Computed values

With r2SCAN, we obtain for hexagonal La12Fe5C15 in No. 189 an electrons per atom (filled shells, C 2p) of 3.1 and a band centre from the Fermi level (filled shells, C 2p) of -3.41 eV. With r2SCAN, we obtain for monoclinic RhSi3P3 in No. 4 an electrons per atom (filled shells, Rh 4d) of 8.3, a band centre from the valence band top (filled shells, Rh 4d) of -2.85 eV, an electrons per atom (filled shells, Si 3p) of 2.5, an electrons per atom (filled shells, P 3p) of 3.6 and a band centre from the valence band top (filled shells, P 3p) of -3.77 eV. With r2SCAN, we obtain for orthorhombic ordered ScIn1.5Al0.5 in No. 65 an electrons per atom (filled shells, Al 3p) of 2.0 and a band centre from the Fermi level (filled shells, Al 3p) of -3.29 eV. Calculations on orthorhombic lanthanum chromium triantimonide in No. 57 with r2SCAN+rVV10 yield an electrons per atom (filled shells, Sb 5s) of 1.6, a band centre from the Fermi level (filled shells, Sb 5s) of -9.41 eV, an electrons per atom (filled shells, Sb 5p) of 3.4 and a band centre from the Fermi level (filled shells, Sb 5p) of -2.84 eV.